Computed values

Formula & Symmetry & Functional & Remark & Result & observed \\
\hline
ordered Ga$_{0.5}$Al$_{0.5}$As & P$\bar{4}$m2, #115 & DFT-r2SCAN & - & energy of formation -0.54 eV per atom & - \\
RbSbF6 & P1 & DFT-PBE & - & net moment 0.00 μB per atom & - \\
cubic Laves phase LuAl$_2$ & - & DFT-r2SCAN & - & volume 19.0 Å³ per atom & - \\
Na$_2$CaSe$_2$ & Pbcn, #60 & DFT-r2SCAN & - & volume 28.6 Å³ per atom & - \\
Zn$_2$GeS$_4$ & I$\bar{4}$, #82 & DFT-PBE & - & net moment 0.00 μB per atom & - \\
Ba3Rh5In & R-3m & DFT-r2SCAN & - & volume 21.4 Å³ per atom & - \\
CrV4O6 & C2/m & r²SCAN+U & - & calculated band gap 0.80 eV & - \\
BaBeSi2O6 & P1 & DFT-r2SCAN & - & net moment 0.00 μB per atom & - \\
CaFe$_2$O$_4$ & I4$_1$/amd, #141 & DFT-PBE & - & net moment 0.00 μB per atom & - \\
Ce$_2$SbN$_2$ & I4/mmm, #139 & DFT-PBE & - & energy of formation -1.29 eV per atom & - \\
EuMg2N2 & P-3m1 & DFT-PBE & - & volume 14.1 Å³ per atom & - \\
NaPbFe$_2$O$_6$ & P1, #1 & DFT-r2SCAN & the magnetic order is undecided & largest atomic moment 3.60 μB; magnetisation 0.00 T & - \\
Ho$_3$NiPt$_2$Sn$_3$ & P$\bar{6}$2m, #189 & DFT-PBE & - & energy of formation -0.97 eV per atom & - \\
Ba5H2Se3F10 & P1 & derived from G₀W₀@HSE06 & - & widening of HSE06's gap by G0W0 1.19 eV & - \\
NiTe & R$\bar{3}$m, #166 & r²SCAN+rVV10 & - & density 7.37 g/cm³; energy above competing phases 26 meV/atom; cohesive energy 3.89 eV/atom; states at Fermi level 0.68 per eV per atom & NiTe (P63/mmc): cohesive energy = 660 kJ/mol, or 3.42 eV per atom (heats of formation); NiTe (imgreite, P63/mmc): density = 8.47 g/cm³ (calculated from X-ray cell) \\
Mg$_3$Au & P2$_1$3, #198 & DFT-r2SCAN & - & density 6.00 g/cm³; energy above competing phases 96 meV/atom; cohesive energy 2.48 eV/atom; states at Fermi level 0.25 per eV per atom & - \\